DFT results

Within OFR2, Ta substituting for Ti in MoSi2-type Ti2Pd (I4/mmm) (1 in 18) is found to have a density of states within about 0.4 eV of the Fermi level of 0.758 states/eV per atom.
MgRh2Zn (P4/mmm) was studied in HSE06, where its density of states within about 0.4 eV of the Fermi level equals 0.378 states/eV per atom.